Simulation summary

SrZnO2 in Pnma, interstitial Zn by r²SCAN -> interstitial zinc binding energy -3.57 eV, single-Zn insertion potential -1.79 V, change in cell volume induced by one extra zinc atom 23.5 Å^3, change in the cell's net magnetic moment due to a single zinc interstitial 0.00 μ_B
Sn3SbSe6 in P21/m by r²SCAN+rVV10 -> volume per atom 27.1 Å^3/atom